First-principles data

1. WIr3O8 (space group C2/m), -0.75% biaxial strain in the (100) plane: DFT (PBEsol) D(E) averaged from about 0.4 eV below to about 0.4 eV above EF 0.413 states/eV per atom
2. WMo2ReSe8 (space group Pmm2), -1% biaxial strain in the (010) plane: optB88-vdW D(E) averaged from about 0.4 eV below to about 0.4 eV above EF 0.226 states/eV per atom, ΔE vs. the undeformed cell 2.165 meV per atom, mean in-plane stress (negative in compression) -1.775 GPa
3. Ru2CoNiSi8 (space group C2/m): DFT (PBE) D(E) averaged from about 0.4 eV below to about 0.4 eV above EF 0.236 states/eV per atom
4. WNb3S8 (space group P-6m2): GFN1-xTB (tight binding) D(E) averaged from about 0.4 eV below to about 0.4 eV above EF 0.724 states/eV per atom
5. CoAg2Al2 (space group R-3m, No. 166), non-spin-polarized: DFT-LDA D(E) averaged from about 0.4 eV below to about 0.4 eV above EF 0.582 states/eV per atom
6. δ3-MoN, under uniaxial strain of +2% in the [0001] direction, other dimensions fixed: DFT (PBE) D(E) averaged from about 0.4 eV below to about 0.4 eV above EF 0.431 states/eV per atom, uniaxial stress (tension positive) 13.80 GPa
7. KMnP2S7 (space group C2): DFT (r2SCAN) D(E) averaged from about 0.4 eV below to about 0.4 eV above EF 0.131 states/eV per atom, DOS spin polarization near EF 99.97 %, largest on-site spin moment 3.679 μ_B
8. AlB2Sb3 (space group Cmcm, No. 63): DFT-LDA (remark: doubtful) D(E) averaged from about 0.4 eV below to about 0.4 eV above EF 0.270 states/eV per atom
9. W3Mo5N8 (space group P-6m2), at 5 GPa: DFT (PBEsol) D(E) averaged from about 0.4 eV below to about 0.4 eV above EF 0.377 states/eV per atom
10. TiTaNbN3 (space group Pmm2, No. 25), +2% [001] uniaxial strain: DFT (PBEsol) D(E) averaged from about 0.4 eV below to about 0.4 eV above EF 0.431 states/eV per atom, ΔE vs. the undeformed cell 5.768 meV per atom, uniaxial stress (tension positive) 9.358 GPa
11. Nb2Co2CuAg (space group Pmma, No. 51), strained +4.5% in shear between [100] and [010]: DFT (PBEsol) D(E) averaged from about 0.4 eV below to about 0.4 eV above EF 1.298 states/eV per atom, DOS spin polarization near EF -2.55 %, largest on-site spin moment 0.451 μ_B, ΔE vs. the undeformed cell 6.752 meV per atom, shearing stress (τ) 3.513 GPa
12. HfZr2GeS8 (space group Pmm2, No. 25): SCAN D(E) averaged from about 0.4 eV below to about 0.4 eV above EF 0.342 states/eV per atom
13. TaNbCo4 (space group R-3m): DFT-LDA D(E) averaged from about 0.4 eV below to about 0.4 eV above EF 1.464 states/eV per atom, largest on-site spin moment 0.000 μ_B
14. Sb5AlAs6 (space group P-4m2), at 6 GPa: DFT (PBEsol) D(E) averaged from about 0.4 eV below to about 0.4 eV above EF 0.378 states/eV per atom
15. TaCuAl10 (space group R-3): DFT (PBEsol) D(E) averaged from about 0.4 eV below to about 0.4 eV above EF 0.425 states/eV per atom
16. MnCoNi2 (space group Pmmm, No. 47): LDA (VWN) D(E) averaged from about 0.4 eV below to about 0.4 eV above EF 1.375 states/eV per atom, largest on-site spin moment 2.597 μ_B
17. ZrSi (space group Cmmm, No. 65), initial symmetry Pmm2: revPBE D(E) averaged from about 0.4 eV below to about 0.4 eV above EF 0.523 states/eV per atom, relative energy vs. the Cmmm polymorph 0.25 meV per atom
18. WPd (space group P4/mmm, No. 123): DFT (PBE) D(E) averaged from about 0.4 eV below to about 0.4 eV above EF 0.820 states/eV per atom, Voigt–Reuss–Hill shear modulus 109.4 GPa, polycrystalline Young's modulus (Hill) 287.3 GPa, elastic modulus C11 523.6 GPa, elastic modulus C12 75.68 GPa, elastic modulus C13 179.4 GPa
19. ZrTaNb4N6 (space group C2/m, No. 12), under biaxial strain of +1% in the (100) plane: DFT (r2SCAN) D(E) averaged from about 0.4 eV below to about 0.4 eV above EF 0.292 states/eV per atom, ΔE vs. the undeformed cell 3.005 meV per atom, mean in-plane stress (negative in compression) 4.562 GPa
20. ordered Ta0.5Nb0.5W (space group P2/m, No. 10): DFT-LDA D(E) averaged from about 0.4 eV below to about 0.4 eV above EF 0.685 states/eV per atom
21. Co3Fe (space group P4/mmm, No. 123), constrained to the Pt3Fe lattice: DFT (PBEsol) D(E) averaged from about 0.4 eV below to about 0.4 eV above EF 2.044 states/eV per atom, DOS spin polarization near EF -41.99 %, largest on-site spin moment 3.020 μ_B
22. TaMoSe4 (space group Pmmn), +3% biaxial strain in the (010) plane, other dimensions held: PBE+D3(BJ) (remark: doubtful) D(E) averaged from about 0.4 eV below to about 0.4 eV above EF 0.475 states/eV per atom
23. BiSe2 (space group Pa-3): DFT (PBE) (remark: doubtful) D(E) averaged from about 0.4 eV below to about 0.4 eV above EF 0.805 states/eV per atom
24. MnFe2CoNi8 (space group Pmm2), +2.4% uniaxial strain along [010], other dimensions held: DFT (PBE) D(E) averaged from about 0.4 eV below to about 0.4 eV above EF 0.853 states/eV per atom, DOS spin polarization near EF -39.99 %, largest on-site spin moment 3.334 μ_B, ΔE vs. the undeformed cell 5.306 meV per atom, uniaxial stress (tension positive) 6.211 GPa